crystal & space group & theory & Voigt–Reuss–Hill shear modulus [GPa] & modulus of elasticity (Hill average) [GPa] & highest Γ-point phonon frequency of the simulation cell [1/cm] & total energy with respect to the I41/amd-ordered phase [meV/atom] \\
\hline
orthorhombic NaBiS$_2$ & Cccm & MACE-MPA-0 (machine-learned potential) & 26.12 & 64.88 & 266.2 & -9.013 \\